Calculated properties

a free-standing (-111) film of 6 cation layers cut from monoclinic (P21/c) HfO2, bare, doped with 1 Y for Hf and 1 interstitial H per 44 Å² cell, dopants in the outermost cation layer by one-shot HSE06 on r²SCAN+rVV10 orbitals and geometries (remark: not checked against measurements) => solution energy (taking up bixbyite Y2O3 and H2O and giving off monoclinic HfO2) -1.620 eV per Y
Ru(0001) surface with a 1/4 ML p(2×2) oxygen adlayer in hcp hollow sites, surface Ru atom (bonded to H, O and 9 Ru, and to Si of the adsorbate; 1.0 Å below the adsorbate-free surface's top heavy atom; one of 2 alike) beside reacted SiH3(NMe2) (split into C2H7NSi (on Ru) and 2 × H (on Ru)), adsorbed at a surface density of 0.99 × 10¹⁴ per cm² by r²SCAN ΔSCF on r²SCAN+rVV10 geometries (remark: its lab check passed, but had no case like this; other products may be lower) => core-level Ru 3d5/2 binding energy (from the Fermi level, calibrated to one measured line) 279.96 eV, core-level Ru 3d5/2 binding-energy shift (relative to the substrate's own line) -0.04 eV, initial-state part of the Ru 3d5/2 shift (relative to the substrate's own line) -0.04 eV, final-state (screening) part of the Ru 3d5/2 shift (relative to the substrate's own line) 0.00 eV
4H-SiC, P replacing C, 4H, C(k) site, q = +1 by PBEsol (partly with r²SCAN force constants) + T-matrix (remark: not checked against measurements; the defect's scattering is probably a little low; a weak resonance can come from the cell's size) => resonant phonon-scattering frequency 6.7 THz
β-ZrF4(-111), reaction Zr* + F* + Hhfac(g) → Zr(hfac)* + HF(g) at a top Zr atom (originally bonded to 6 F), 1.80 nm² cell by rev-vdW-DF2//r²SCAN+rVV10 (remark: not checked against measurements) => reaction energy of the ligand's uptake 0.02 eV
gaseous GaHF2 by PBE0-D3(BJ) => dipole moment 2.66 D, HOMO energy -10.45 eV, calculated HOMO-LUMO gap 9.02 eV, zero-point energy 28.6 kJ/mol, standard entropy at 298 K 278 J/(mol K), harmonic wavenumber of the strongest infrared band 567 cm-1
amorphous Si3N4 with 4.3 NH2 and 4.3 NH per nm², tetrakis(dimethylamido)titanium adsorbed on a full inhibitor layer of acetic acid (bound by AcOH + NH2* → C2H3O2* + NH3; 4.3 per nm²), 1.16 nm² cell, gas at 10 Pa by transition-state theory on optB88-vdW//r²SCAN+rVV10 (remark: not checked against measurements; one patch of a glass that a learned potential made; the slab has a lower form; with estimated vibrations) => log10 of the equilibrium fractional coverage by the intact molecule, ignoring reactions (250 °C) -5.0
amorphous InGaZnO4 of low density (4.75 g/cm³), Ga atom (bonded to 4 O at 1.82 to 1.90 Å), defect-free, quenched sample 8 by LAK on r²SCAN geometries (remark: such values missed their lab check; a learned potential made the glass) => quadrupole coupling C_Q of ⁷¹Ga -19.5 MHz
OSG (SiCOH) with two methyl groups per three Si atoms (modeled as Si27C18O45H54), reaction Si-CH3 + HCl → Si-Cl + CH4 of one molecule with one Si-CH3 bond, scission of one 1.84 Å bond chosen for its low-lying transition state, with 3 O and 1 C around the attacked silicon and 3 H and 1 Si around the leaving carbon, whose other bonds lie 109°, 112° and 112° from it by PBE0-D3(BJ) on r²SCAN+rVV10 geometries (remark: the same calculation in r2SCAN+rVV10 missed its lab check on reaction energies; the glass is a bond-switching model) => reaction energy (from the free gas and the empty glass, with the by-product removed to the gas, negative if favourable) -1.07 eV
N2H4* → 2 NH2* on acac-precovered Rh(111) (1.3 acac/nm²), 1.57 nm² cell, acac: acetylacetonate by RPBE//rev-vdW-DF2 (remark: any barrier to entering the layer is left out) => energy of the transition state relative to the gas-phase reactant -0.30 eV
antipolar orthorhombic (Pbca) ZrO2 with Ce on 12.5% of the cation sites, with the dopants filling adjacent cation planes in turn, normal to the polar phase's a axis, Zr28Ce4O64 cell at its equilibrium lattice parameters by r²SCAN+rVV10 => mean Bader charge of Ce 2.41 e, mean Bader charge of Zr 2.69 e, mean Bader charge of O -1.33 e
F-terminated Si0.5Ge0.5(100)-(2×1) surface with one F per dimer atom, etch step (*Ge)2(*SiF)GeF + H(g) → (*Ge)(*SiF)GeHF + *Ge• (H• breaking the Ge-Ge back bond), 1.22 nm^2 surface supercell by r²SCAN+rVV10 (remark: its electronic state is in doubt; one random arrangement of the alloy) => zero-point correction to the reaction energy (from the separated reactants to the product) 0.19 eV
the reaction cyclo[CH2CH2CH2CH2CH2]* → cyclo[CH2CH2CH2CH2CH]* + H* on Si-terminated TaSi2(10-12) by rev-vdW-DF2 (remark: this method missed its lab check; the barrier may be too low, as DFT didn't follow the whole path) => activation barrier from the adsorbed reactant 1.22 eV, energy of the transition state relative to the gas-phase reactant 0.78 eV
the first transition state in the aqueous cleavage of the Si-O bond of Si(OH)3-OAs(OH)2 (a cluster model of arsenic-doped oxide) by HF, 3 further explicit waters, etchant at 1 mol/L, associative path; at this point: Si-F forms by ωB97M-V/SMD//B3LYP-D4 => Si-O Wiberg bond order (bond to the leaving group) 0.69, intrinsic atomic orbital charge on the central Si 1.89 e, intrinsic atomic orbital charge on the leaving O -0.96 e, Si-F Wiberg bond order (forming bond) 0.22
decomposition of surface-bound HCOO to surface-bound HCO and oxygen adatom on Ir(111) by r²SCAN+rVV10//rev-vdW-DF2 (remark: not checked against measurements) => reaction energy (each species adsorbed separately) 0.48 eV
LaPdCd2 in Cmcm, orthorhombic, r²SCAN geometry, a < c < b setting by r²SCAN with spin–orbit coupling => product ρλ of resistivity and mean free path (constant mean free path, along a) 14.2 ×10⁻¹⁶ Ω m², product ρλ of resistivity and mean free path (constant mean free path, along b) 40.9 ×10⁻¹⁶ Ω m², product ρλ of resistivity and mean free path (constant mean free path, along c) 26.4 ×10⁻¹⁶ Ω m², product ρλ of resistivity and mean free path (constant mean free path, from the conductivity's mean over directions) 22.6 ×10⁻¹⁶ Ω m²
L11 PtCu in R-3m, rhombohedral by DFT-PBEsol => lattice constant a 2.700 Å, lattice constant c 12.7358 Å; vs observed: a = 2.7, c = 12.9 Å (L1_1 (rhombohedral, ordered))
gas-phase reaction ZrEt → Zr + Et by CCSD(T)//PBE0-D3(BJ) (remark: not checked against measurements; a ground state's spin is unsure; spin-orbit coupling is treated only roughly) => bond dissociation enthalpy at 298 K 227.0 kJ/mol
the gas-phase dissociation Ru(CO)2(PMe3) → Ru(CO)2 + PMe3 by PBE0-D3(BJ)//ωB97X-D3(BJ) (remark: not checked against measurements) => bond dissociation energy at 0 K 1.98 eV
substitutional Si_Zr defect at the (100) 180° domain wall of Pca2_1 ZrO2, with the tetragonal pattern reversed and the polar layers in register, charge 0, defect at (0, 0, 0) of the non-polar parent's cell, one defect per 51 Å² of wall by r²SCAN on r²SCAN+rVV10 geometries (remark: not checked against measurements; the defect partly reverses its neighbours; the two domains differ here, though by symmetry they shouldn't) => size of its energy difference between the two domains 0.031 eV
OH-terminated amorphous SiO2 (4.1 OH nm⁻²), reaction O-H* + MoF6 → O-MoF5* + HF at a full inhibitor layer of ethanol (bound by EtOH + OH* → C2H5O* + H2O; 3.4 per nm²), supercell area 1.45 nm², p_gas = 10 Pa by transition-state theory on HSE06-D3(BJ)//r²SCAN+rVV10 (remark: not checked against measurements; one patch of a glass that a learned potential made; the slab has a lower form; with estimated vibrations) => log10 of the rate constant of the reaction from the adsorbed state in s⁻¹ (400 °C) -1.4
diamond cubic Si, In–vacancy pair, spin-polarized, total moment 0 μB at charge state +1 and 1 μB at charge state 0 by r²SCAN + one-dimensional multiphonon theory with HSE06 coupling (remark: it has rearranged away from the named sites; other routes probably dominate; such values missed their lab check badly, and real capture can be far faster) => direct multiphonon capture cross-section at 300 K (hole capture at charge 0) 5e-17 cm²
gas-phase reaction MoOCl4 + Si(OH)(OSiH3)3 → MoO(OSi(OSiH3)3)Cl3 + HCl, second reactant: a molecular model of a lone silanol; surface modeled: silica by ωB97X-D3(BJ) (remark: the new group bends back onto the metal, which a surface may not allow) => reaction entropy at 298 K and 1 bar -65.3 J/(mol K), zero-point contribution to the reaction enthalpy -6.3 kJ/mol
bixbyite In2O3 in Ia-3, interstitial N, charge +1, spin 1, about C1 symmetry, nucleus: O with 4 In at 2.16 to 2.26 Å, 2.78 Å from the atom with the most spin by DFT-HSE06 => principal ¹⁷O hyperfine value (smallest in size) -3.09 MHz, principal ¹⁷O hyperfine value (middle in size) -5.91 MHz, principal ¹⁷O hyperfine value (largest in size) -11.1 MHz, core-polarization part of the isotropic ¹⁷O hyperfine coupling 2.82 MHz
amorphous In-Ga-Zn-O (In:Ga:Zn = 2:1:3), Zn atom (bonded to 4 O; 2.68 Å from the defect) at interstitial H (charge +1; as a hydroxyl; nearest metals Zn at 2.5 Å, Zn at 2.5 Å, In at 2.7 Å, Zn at 2.7 Å and In at 3.0 Å) by DFT-r2SCAN (remark: such values missed their lab check; a learned potential made the glass) => quadrupole coupling C_Q of ⁶⁷Zn -13.6 MHz, field-gradient asymmetry η 0.72
the reaction CH3C(C)CH2* → CH2CC* + CH3* on Al-terminated RuAl(100) by harmonic transition-state theory on r²SCAN+rVV10//rev-vdW-DF2 (remark: the same calculation in rev-vdW-DF2 missed its lab check on barriers; a stray imaginary mode, so a lower structure may lie near) => log10 of the forward rate constant in s⁻¹ (200 °C) -1.5, log10 of the forward rate constant in s⁻¹ (300 °C) 1.1, log10 of the forward rate constant in s⁻¹ (400 °C) 2.9, log10 of the backward rate constant in s⁻¹ (300 °C, per site at unit coverages) 4.3
the second intermediate in the aqueous cleavage of the Si-N bond of SiF3-NHSiH3 (a cluster model of silicon nitride) by HF2⁻, no further explicit waters, etchant at 1 mol/L, associative path; at this point: adduct by ωB97M-V/SMD//B3LYP-D4 => Si-N Wiberg bond order (bond to the leaving group) 0.40, intrinsic atomic orbital charge on the central Si 2.00 e, intrinsic atomic orbital charge on the leaving N -0.94 e
amorphous In-Ga-Zn-O (In:Ga:Zn = 3:1:2), In atom (bonded to 5 O; 3.86 Å from the defect) at an O vacancy holding two H (charge +2; as one H on metal and a hydroxyl; the missing O was bonded to 2 In and 1 Ga; nearest metals In at 2.1 Å, In at 2.4 Å, Ga at 2.4 Å, Ga at 3.2 Å and Zn at 3.5 Å) by DFT-r2SCAN (remark: not checked against measurements; a learned potential made the glass; without the cell's charged background, about 0.2 eV higher per unit of positive charge; with the core hole its sign may differ) => initial-state In 1s binding-energy shift (relative to its element's mean in the defect-free film) 0.41 eV, initial-state In 1s binding-energy shift (relative to the same atom without the defect) -0.04 eV
otherwise unpassivated Al0.25Ga0.75N(10-10) surface, reaction Mg(C5H5)2(g) + NH2* → NH(MgC5H5)* + C5H6(g) (exchange with a surface group; the two bonds swap partners) at a surface Ga atom, with an H-terminated N neighbour, 1.29 nm² supercell by RPBE//r²SCAN+rVV10 (remark: not checked against measurements; a higher saddle may lie on the way; crowded by its periodic images; one random arrangement of the alloy; the saddle covers only a later part of the step) => activation barrier (from the start of the path) 1.59 eV, transition-state energy (relative to the separated reactants) 0.17 eV, reverse barrier (from the adsorbed products) 0.87 eV
clean (0001) face of Al2O3 in the alpha phase, Si atom (bonded to 3 O of the surface) of reacted SiF2 (split into Si (on O) and 2 × F (on Al)), adsorbed at a surface density of 0.73 × 10¹⁴ per cm² by HSE06 ΔSCF on r²SCAN+rVV10 geometries (remark: not checked against measurements; other products may be lower) => core-level Si 2p3/2 binding-energy shift (relative to Si bonded to 2 F in gaseous SiF2) -3.78 eV
cubic diamond (C), interstitial H next to the C self-interstitial, charge 0, spin 1/2, about Cs symmetry, nucleus: C with 4 C at 1.42 to 1.61 Å, 1.42 Å from the atom with the most spin by DFT-HSE06 => isotropic ¹³C hyperfine coupling a -26.3 MHz, axial ¹³C hyperfine coupling b (A∥ = a + 2b) -1.45 MHz, net spin on the atom (in its Voronoi cell) -0.003 electrons, net s spin on the atom (in its PAW sphere) -0.004 electrons, net p spin on the atom (in its PAW sphere) -0.018 electrons
gas-phase dissociative electron attachment e⁻ + SiCl(NMe2) → SiCl⁻ + NMe2 by ωB97M-V//ωB97X-D3(BJ) (remark: not checked against measurements) => thermochemical threshold energy at 0 K 2.97 eV
the aqueous cleavage of the In-N bond of In(OH)F(H2O)-NHIn(OH)2(H2O) (a cluster model of InN) by HF2⁻, 3 further explicit waters, etchant at 1 mol/L, a path on which the metal first binds the new group by ωB97M-V/SMD//B3LYP-D4 (remark: this method missed its lab check; includes the metal's uptake of water; the metal may hold too few waters; forms with a further bridge, which can be much lower, were left out) => Gibbs energy of the product complex relative to the separated reactants (25 °C) -50.5 kJ/mol